First-principles data

SbBr4 (P-43m) was studied in r2SCAN+rVV10, where its a-axis plasma frequency equals 2.32 eV, its unscreened plasma frequency along b equals 2.32 eV, its plasma energy along the c direction equals 2.32 eV and its largest principal plasma frequency equals 2.32 eV.

IrBe2 (Cmcm) was studied in r2SCAN+rVV10, where its a-axis plasma frequency equals 4.60 eV, its unscreened plasma frequency along b equals 4.57 eV, its plasma energy along the c direction equals 7.77 eV and its largest principal plasma frequency equals 7.77 eV.

Bi2SbTe (R-3m) was studied in r2SCAN+rVV10, where its a-axis plasma frequency equals 8.33 eV, its unscreened plasma frequency along b equals 8.33 eV, its plasma energy along the c direction equals 8.78 eV and its largest principal plasma frequency equals 8.78 eV.

ordered SnSb0.5As1.5 (I4/mmm) was studied in r2SCAN+rVV10, where its a-axis plasma frequency equals 8.62 eV, its unscreened plasma frequency along b equals 8.62 eV, its plasma energy along the c direction equals 8.52 eV and its largest principal plasma frequency equals 8.62 eV.

bismuth antimonide (I4mm) was studied in r2SCAN+rVV10, where its a-axis plasma frequency equals 2.03 eV, its unscreened plasma frequency along b equals 2.03 eV, its plasma energy along the c direction equals 0.48 eV and its largest principal plasma frequency equals 2.03 eV.

Within r2SCAN+rVV10, Rb4Pt (Cmcm) is found to have an a-axis plasma frequency of 2.91 eV, an unscreened plasma frequency along b of 1.67 eV, a plasma energy along the c direction of 3.22 eV and a largest principal plasma frequency of 3.22 eV.

Within r2SCAN+rVV10, In3Se4 (indium selenide) (C2/m) is found to have an a-axis plasma frequency of 1.99 eV, an unscreened plasma frequency along b of 4.27 eV, a plasma energy along the c direction of 4.08 eV and a largest principal plasma frequency of 4.27 eV.

Within r2SCAN+rVV10, BiTiSe2 (bismuth titanium selenide) (R-3m) is found to have an a-axis plasma frequency of 5.04 eV, an unscreened plasma frequency along b of 5.04 eV, a plasma energy along the c direction of 2.41 eV and a largest principal plasma frequency of 5.04 eV.

Ba3As (C2/m) was studied in r2SCAN+rVV10, where its a-axis plasma frequency equals 0.59 eV, its unscreened plasma frequency along b equals 0.41 eV, its plasma energy along the c direction equals 0.53 eV and its largest principal plasma frequency equals 0.62 eV.

Mg2BiN (magnesium bismuth nitride) (P63/mmc) was studied in DFT-r2SCAN, where its a-axis plasma frequency equals 7.69 eV, its unscreened plasma frequency along b equals 7.69 eV and its plasma energy along the c direction equals 0.22 eV.

Within DFT-r2SCAN, YGeTe4 (P4/nmm) is found to have an a-axis plasma frequency of 5.84 eV, an unscreened plasma frequency along b of 5.84 eV, a plasma energy along the c direction of 0.38 eV and a r2SCAN plasma frequency spread Δωp (max − min) of 5.46 eV.

BaNb3O6 (barium niobium oxide) (P6322) was studied in DFT-r2SCAN, where its a-axis plasma frequency equals 2.44 eV, its unscreened plasma frequency along b equals 2.44 eV and its plasma energy along the c direction equals 0.14 eV.